Calculated properties

Sr₂SiSe₂S₂ (space group P2₁/m, #11)
functional: r2SCAN+rVV10
main component Vzz of the EFG tensor at Si: 0.27 ×10²¹ V/m²
asymmetry parameter η of the Si EFG tensor: 0.80
main component Vzz of the EFG tensor at Se: 23.0 ×10²¹ V/m²
asymmetry parameter η of the Se EFG tensor: 0.08

Cs2TlIn3I6 (space group C2/m)
functional: r2SCAN+rVV10
main component Vzz of the EFG tensor at Cs: -3.33 ×10²¹ V/m²
asymmetry parameter η of the Cs EFG tensor: 0.97
Cs quadrupolar coupling constant CQ (absolute value): 0.276 MHz
highest ν_NQR(Cs): 0.053 MHz
main component Vzz of the EFG tensor at Tl: -10.7 ×10²¹ V/m²
asymmetry parameter η of the Tl EFG tensor: 0.26

Pt₃IrSr₂As₄ (space group P-4m2, #115)
functional: r²SCAN
main component Vzz of the EFG tensor at Sr: 0.37 ×10²¹ V/m²
asymmetry parameter η of the Sr EFG tensor: 0.68
Sr quadrupolar coupling constant CQ (absolute value): 2.73 MHz
highest ν_NQR(Sr): 0.437 MHz

Ir₂Np (space group Fd-3m, #227)
functional: r²SCAN
main component Vzz of the EFG tensor at Np: 0.00 ×10²¹ V/m²

Ag₂Ba₈As (space group Cm, #8)
functional: r²SCAN
main component Vzz of the EFG tensor at Ag: -6.21 ×10²¹ V/m²
asymmetry parameter η of the Ag EFG tensor: 0.25
main component Vzz of the EFG tensor at As: 5.15 ×10²¹ V/m²
asymmetry parameter η of the As EFG tensor: 0.31
As quadrupolar coupling constant CQ (absolute value): 38.7 MHz
highest ν_NQR(As): 19.7 MHz

KZn(O2)Cl3 (space group P21/c)
functional: r2SCAN+rVV10
main component Vzz of the EFG tensor at K: 1.25 ×10²¹ V/m²
asymmetry parameter η of the K EFG tensor: 0.98
K quadrupolar coupling constant CQ (absolute value): 1.83 MHz
highest ν_NQR(K): 1.05 MHz
main component Vzz of the EFG tensor at Zn: -6.47 ×10²¹ V/m²
asymmetry parameter η of the Zn EFG tensor: 0.77

MoScAc₂O₆ (space group P2₁/c, #14)
functional: r2SCAN+U
main component Vzz of the EFG tensor at Sc: 0.38 ×10²¹ V/m²
asymmetry parameter η of the Sc EFG tensor: 0.67
Sc quadrupolar coupling constant CQ (absolute value): 2.02 MHz
highest ν_NQR(Sc): 0.411 MHz
main component Vzz of the EFG tensor at Ac: -24.5 ×10²¹ V/m²
asymmetry parameter η of the Ac EFG tensor: 0.32

CaRuIn5 (space group P4/mmm)
functional: r²SCAN
main component Vzz of the EFG tensor at Ca: -0.06 ×10²¹ V/m²
asymmetry parameter η of the Ca EFG tensor: 0.00
Ca quadrupolar coupling constant CQ (absolute value): 0.056 MHz
highest ν_NQR(Ca): 0.012 MHz